{"compound": "Ba-Pd-Au-Sn compound BaPdAuSn2", "space_group": "P4/nmm, No. 129", "method": "r²SCAN", "zz component of the Au electric-field-gradient tensor in its principal axis system [×10²¹ V/m²]": -1.82, "EFG asymmetry parameter η at the Au site": 0.00, "modulus of the gold nuclear quadrupole coupling e²Qq/h [MHz]": 24.0, "Au NQR frequency ν_NQR (highest line) [MHz]": 12.0}
{"compound": "lithium strontium osmium nitride (Li3SrOsN3)", "space_group": "R-3, No. 148", "method": "r²SCAN", "zz component of the Os electric-field-gradient tensor in its principal axis system [×10²¹ V/m²]": 6.52, "EFG asymmetry parameter η at the Os site": 0.06, "modulus of the osmium nuclear quadrupole coupling e²Qq/h [MHz]": 136, "Os NQR frequency ν_NQR (highest line) [MHz]": 67.9}